Calculated properties

Calculations on SnSSe in Pmc21 with MACE-MPA-0+D3(BJ) (machine-learned potential) yield an energy relative to the Pmn21 ordering of 0.424 meV per atom.
Calculations on Pb₃S₄Sn in #123 (P4/mmm order) with r2SCAN (remark: doubtful: the cells may differ in a second way, such as a distortion that only some of them made, so their differences needn't come from the stated change) yield an energy relative to the Pmn21 ordering of 10.42 meV per atom.
Calculations on Mg2TiSiN4 in Pm with HSE06 yield an energy relative to the Pmn21 ordering of 25.81 meV per atom.